Calculated properties

DFT-PBEsol run on Fe₄CoGa (P4/mmm) finished: electronic density of states near the Fermi level (within about 0.4 eV) = 0.988 states/eV per atom, spin polarization near the Fermi level = -18.68 %, maximum local spin moment = 2.593 Bohr magnetons
DFT-PBEsol run on Pt4S4SeTe3 (Cm), P substituting for S (site 1 of 3), 1 in 12 finished: lattice parameter along the a axis = 10.05 Å, cell length b = 7.553 Å, lattice constant c = 8.222 Å, mean dopant–neighbour distance over the 3 closest atoms = 2.422 Å, per-atom volume change ΔV/V0 = -1.162 %
DFT-HSE06 run on AlN (Fm-3m), Pd substituting for Al, 1 in 27 (remark: doubtful: it includes the strain energy of another functional's geometry) finished: energy of substitution = 6.63 eV
SevenNet-0 (machine-learned potential) run on Zn₄S₃Te (P-4m2), neutral Oᵢ, vs. pure elements, 32 atoms/cell (remark: doubtful) finished: formation enthalpy = -0.51 eV